At the HSE06 level, monoclinic BiSc<sub>2</sub>SbS<sub>4</sub> (space group C2) (remark: doubtful: the cell and its end members may not have kept one structure) shows an alloy formation enthalpy from the C2/c parent compounds ScBiS<sub>2</sub> and ScSbS<sub>2</sub> of -0.975 meV/atom.

At the r2SCAN level, triclinic MnLiPO<sub>5</sub> (space group P-1) shows a computed largest gap near E<sub>F</sub> of 1.380 eV and a computed energy gap between occupied and unoccupied states of 1.380 eV.

According to PBEsol, the (100) surface of LaRu2SiAs (space group I4mm) (10.5 Å film) has an E<sub>surf</sub> of 1.96 J m-2.

According to rev-vdW-DF2, a neutral native Se interstitial in hexagonal WTaSe<sub>4</sub> (space group P-6m2) (relative to the pure elements, supercell of 24 atoms) (remark: doubtful: the cells may differ in a second way, such as a distortion that only some of them made, so their differences needn't come from the stated change) has a ΔE<sub>f</sub> of 2.61 eV.

At the PBEsol level, a thin film exposing the (10-10) face of CaSr<sub>4</sub>Ba<sub>7</sub> (thickness t ≈ 12 Å (ordered-cell indices), Eu substitution at the outermost Ba sites) shows a computed energy gap of 0.00 eV.

At the PBEsol level, a neutral Mo vacancy in TaW5Mo2 (space group I4/mmm) (32-atom cell, from the pure elements) shows a ΔE<sub>f</sub> of 4.15 eV.

According to HSE06, rhombohedral Al<sub>2</sub>HfSc<sub>4</sub> (space group R-3m) (remark: doubtful: it includes the strain energy of another functional's geometry) has a heat of formation of -0.26 eV/atom.

At the PBEsol level, orthorhombic In<sub>4</sub>GeS<sub>3</sub> (space group Pmmn) shows a density of electronic states g(E) within roughly 0.4 eV on either side of the Fermi level of 0.235 states/eV per atom.

At the PBEsol level, a neutral Ru monovacancy (site 2 of 3) in orthorhombic IrRu<sub>7</sub>Si<sub>8</sub> (space group Fmmm) (supercell size: 32 atoms) (remark: doubtful) shows a density of electronic states g(E) within roughly 0.4 eV on either side of the Fermi level of 0.196 states/eV per atom.

According to HSE06, a neutral Zr monovacancy (site 3 of 3) in trigonal ordered Hf<sub>0.25</sub>Zr<sub>0.75</sub>P (space group P3m1) (relative to the pure elements, supercell of 32 atoms) (remark: doubtful: it includes the strain energy of another functional's geometry) has a ΔE<sub>f</sub> of 4.29 eV.

According to r2SCAN, tetragonal ordered Mo<sub>0.5</sub>W<sub>0.5</sub>O<sub>3</sub> (space group P4mm) has a computed largest gap near E<sub>F</sub> of 0.473 eV and a computed energy gap between occupied and unoccupied states of 0.473 eV.

At the PBEsol level, a neutral Ga vacancy in Cu2MnGaSe4 (space group I-42m) (32-atom cell, from the pure elements) shows a ΔE<sub>f</sub> of 2.33 eV.

At the r2SCAN+rVV10 level, a sheet of TaMoReSe6 (space group Cm) (3 layers) shows a cleavage energy of 0.39 J m-2.

At the PBEsol level, Lu incorporated on the La sublattice (next to 10 Mg and 3 Pd) in orthorhombic PdPtLa<sub>2</sub>Mg<sub>4</sub> (space group Amm2) (1/6 substitution) shows a density of electronic states g(E) within roughly 0.4 eV on either side of the Fermi level of 0.566 states/eV per atom.

According to r2SCAN+SOC, the tetragonal AlGa<sub>2</sub>LaMg (100) surface (space group I-4m2) (4.3-Å-thick slab) has a vacuum work function of 3.54 eV.

At the r2SCAN level, TmMn2Ge2 (space group I4/mmm) (remark: doubtful) shows a volume per atom of 18.5 Å³/atom.

At the PBEsol level, the monoclinic Ca<sub>2</sub>Sr<sub>5</sub> (001) surface (space group C2/c) (5.3-Å-thick slab) shows an E<sub>surf</sub> of 0.49 J m-2.

According to r2SCAN, S incorporated on the Se sublattice in monoclinic Y<sub>6</sub>Te<sub>3</sub>Se<sub>2</sub> (space group C2/m) (1/6 substitution) has an a-axis length of 7.168 Å, a b-axis lattice constant of 4.139 Å, a c of 20.91 Å, an average of the 6 shortest interatomic distances from the doping site of 2.788 Å and a ΔV/V (per-atom volumes) of -0.648 %.

At the HSE06 level, As incorporated on the Sb sublattice (next to 2 Mo, 3 Sb and 1 V) in monoclinic MoVSb<sub>4</sub> (space group Cm) (1/24 substitution) shows an energy of substitution of -0.42 eV.

At the PBEsol+DMFT level, a neutral Rh-on-Ag antisite defect in trigonal Ag<sub>2</sub>RhMg<sub>6</sub> (space group P-3m1) (supercell size: 36 atoms) shows a largest screened d-shell local moment in the paramagnetic phase of 0.049 μ_B and an instantaneous d-shell moment (maximum over sites) of 0.933 μ_B.

At the r2SCAN+rVV10 level, C substituting for B (3-fold site) in MgCrFe2B4 (space group Pmmm) (1 in 16) shows a maximum atom-resolved spin moment of 1.933 μ_B.

According to MS2, 4Hc-TaSe<sub>2</sub> (space group P6<sub>3</sub>mc) has a density of electronic states g(E) within roughly 0.4 eV on either side of the Fermi level of 0.649 states/eV per atom.

According to r2SCAN+D3(BJ)-ATM, a neutral Rh monovacancy (site 2 of 4) in monoclinic Rh<sub>7</sub>Sc<sub>3</sub>P<sub>4</sub> (space group C2/m) (relative to the pure elements, supercell of 28 atoms) (remark: doubtful: it includes the strain energy of another functional's geometry) has a ΔE<sub>f</sub> of 1.91 eV.

According to r2SCAN, a thin film exposing the (010) face of K<sub>2</sub>N<sub>2</sub>Cl (roughly 8 angstroms thick, using the ordered phase's crystallographic axes) has a vacuum work function of 1.54 eV.